First-principles data

r2SCAN with semicore states gives an O atom (bonded to 2 Ga and 1 Zn at 1.82 to 2.10 Å) in InGaZnO4 in the amorphous phase (undefected host, quenched structure no. 2) (remark: such values missed their lab check; a learned potential made the glass) a ¹⁷O quadrupole coupling C_Q (eQV_zz/h) of 4.75 MHz.